Calculated properties

TiNBr adsorbed on the N/Ti-terminated TiN(100) surface was studied in rev-vdW-DF2, where its net Bader charge on the adsorbate equals -0.52 e, its work function change on adsorption (one adsorbate per 1.07 nm²) equals 0.94 eV and its highest harmonic wavenumber of the adsorbate equals 764 cm-1. Within r2SCAN+rVV10, SiMe3(OMe) adsorbed on bare RuO2(110) (molecular adsorption, coverage 0.85 nm⁻²) (remark: the slab's magnetism is unchecked; the slab's magnetism is probably much exaggerated; at best metastable, as a reacted form is lower in r2SCAN+rVV10) is found to have a net Bader charge on the adsorbate of 0.18 e, a work function change on adsorption of -1.13 eV and a magnitude of the adsorbate's Hirshfeld spin moment of 0.02 μB. Within rev-vdW-DF2, CH3CH2CH2CH* on Rh(211) is found to have a net Bader charge on the adsorbate of -0.16 e, a work function change on adsorption (one adsorbate per 1.07 nm²) of -0.34 eV and a highest harmonic wavenumber of the adsorbate of 3005 cm-1. SiCH3(ads) on Mo3Si(110) with Si termination was studied in rev-vdW-DF2, where its net Bader charge on the adsorbate equals -0.04 e, its work function change on adsorption (one adsorbate per 1.35 nm²) equals -0.30 eV and its highest harmonic wavenumber of the adsorbate equals 3038 cm-1. SiBr4 adsorbate on a hydroxylated TiO2(001) anatase surface with a terminal OH coverage of 4.7 per nm² (molecular adsorption, coverage 0.78 nm⁻²) was studied in r2SCAN+rVV10 (remark: the real surface's reconstruction is left out), where its net Bader charge on the adsorbate equals 0.24 e and its vacuum level shift on adsorption equals 0.15 eV. Within rev-vdW-DF2, CH3N(CH2)CHCN(CH2)CH3 adsorption on Ni-terminated δ-Ni2Si(100), axes ordered b < a < c is found to have a net Bader charge on the adsorbate of -0.26 e, a work function change on adsorption (one adsorbate per 1.05 nm²) of -1.20 eV and a highest harmonic wavenumber of the adsorbate of 3055 cm-1. H2S on AlN(10-10) with OH on all top Al sites and H on all top N sites, one per site (molecular adsorption, coverage 1.08 nm⁻²) was studied in r2SCAN+rVV10 (remark: the surface is metastable, as it has a lower form), where its net Bader charge on the adsorbate equals -0.01 e and its vacuum level shift on adsorption equals 0.35 eV. Within rev-vdW-DF2, NBN* on Ru(10-15) is found to have a net Bader charge on the adsorbate of -1.19 e, a work function change on adsorption (one adsorbate per 1.35 nm²) of 0.13 eV and a highest harmonic wavenumber of the adsorbate of 1369 cm-1.